Task: estimate the DD-PBE0 on HSE06 geometries result for the $\mathrm{Ti_{Hf}}$–$\mathrm{S_{O}}$ center in monoclinic HfO$_2$ (charge -2, spin 1, on the O site with 3 Hf at a mean 2.08 Å, about C1 symmetry, nucleus: Hf with 6 O at 2.05 to 2.32 Å and 1 S at 2.36 Å, 4.42 Å from the atom with the most spin) (remark: hardly checked against measurements for such a metal; the isotropic part lacks core polarization).
Answer: Hf-177 isotropic HFCC 6.00 MHz and axial part (A∥ − A$_{iso}$)/2 of the ¹⁷⁷Hf hyperfine tensor 0.28 MHz

Task: estimate the PBEsol on HSE06 geometries result for C on O's site next to Mg on Hf's site in HfZrO4 in Pc (polar orthorhombic phase, Hf and Zr in alternate (001) planes, charge -1, spin 1/2, on the O site with 2 Hf and 1 Zr at a mean 2.11 Å, about C1 symmetry, nucleus: Hf with 6 O at 2.10 to 2.38 Å and 1 C at 2.21 Å, 2.21 Å from the atom with the most spin) (remark: the isotropic part lacks core polarization).
Answer: Hf-177 isotropic HFCC 116 MHz and axial part (A∥ − A$_{iso}$)/2 of the ¹⁷⁷Hf hyperfine tensor 9.33 MHz

Task: estimate the r2SCAN on HSE06 geometries result for the $\mathrm{N_{O}}$–$\mathrm{N_{O}}$ center in zircon-type HfSiO$_4$ (charge +1, spin 1/2, about C1 symmetry, nucleus: Hf with 6 O at 2.04 to 2.40 Å and 2 N at 2.14 to 2.25 Å, 2.14 Å from the atom with the most spin) (remark: a lower, rearranged state exists; the isotropic part lacks core polarization).
Answer: Hf-177 isotropic HFCC -13.4 MHz and axial part (A∥ − A$_{iso}$)/2 of the ¹⁷⁷Hf hyperfine tensor 2.29 MHz

Task: estimate the r2SCAN on HSE06 geometries result for the $\mathrm{Hf_{Al}}$–$\mathrm{Hf_{Al}}$ center in theta-Al$_2$O$_3$ (charge +1, spin 1/2, on the Al site with 6 O at a mean 1.93 Å and the Al site with 6 O at a mean 1.93 Å, about Cs symmetry, nucleus: Hf with 6 O at 2.02 to 2.15 Å, part of the defect and with the most spin, mean of 2 alike) (remark: hardly checked against measurements for such a metal; the orbital term is left out, and may be large; the isotropic part lacks core polarization).
Answer: Hf-177 isotropic HFCC -45.5 MHz and axial part (A∥ − A$_{iso}$)/2 of the ¹⁷⁷Hf hyperfine tensor -9.38 MHz